Simulation summary

Calculations on Ba$_2$PtO$_4$ [Pbam, #55] with HSE06 yield an atomic volume of 16.0 A^3/atom. Calculations on wurtzite CdS [P63mc] (+1% uniaxial strain along [1-100]) with rSCAN yield a strain energy E$_s$ of 0.383 meV atom⁻¹ and a uniaxial stress (tension positive) of 0.500 GPa. Calculations on PtNi5 [P-6m2] (-1.5% biaxial strain in the (0001) plane) with PBEsol (remark: without LO-TO splitting) yield a highest Γ-point phonon frequency of 297 1/cm. With r2SCAN, we obtain for Li2ZnSiSe2S2 [C2] a static k value of 7.5. With r2SCAN, we obtain for ordered CaS$_{0.5}$Se$_{0.5}$ [P4/mmm, #123] a crystallographic density D$_x$ of 3.207 g/cm3, a mean nearest-neighbor separation of 2.914 Å, a lattice constant a of 4.121 Å, a c lattice constant of 5.828 Å and a ⟨d⟩ from the Ca site to its 6 NNs of 2.914 Å. Calculations on RhPdZnAl [P4mm] (+3% uniaxial strain along [110]) with r2SCAN yield a DOS within ~0.2 eV of E$_F$ of 0.273 states/eV per atom, an average Fermi velocity of 6.570 10⁵ m/s, a strain energy E$_s$ of 8.670 meV atom⁻¹ and a uniaxial stress (tension positive) of 6.705 GPa. Calculations on LuScSe$_2$O$_6$F$_2$ [Pm, #6] with LDA (remark: doubtful: it includes the strain energy of another functional's geometry) yield an E$_{form}$ of -2.61 eV atom⁻¹. Calculations on B1 GaN (biaxially strained by -1% in the (111) plane) with LDA yield a computed E$_g$^dir of 3.066 eV. As measured, unstrained GaN (P63mc) has a band gap of 3.4 eV (bulk).